DFT results

HSE06 hybrid DFT predicts that Ga3PSb2 (No. 156) has a calculated band gap of 0.00 eV. optPBE-vdW predicts that Ca2IrPtZn (No. 8) has a volume of 21.1 Å³/atom. HSE06 hybrid DFT predicts that Be2OTe (No. 115) (remark: doubtful: it includes the strain energy of another functional's geometry) has an energy of mixing from BeTe and BeO in the F-43m structure of 751.6 meV/atom. PET-MAD-S 1.6+D3(BJ) (machine-learned potential) predicts that ClSe2 (No. 12) has an energy of formation of -0.19 eV/atom.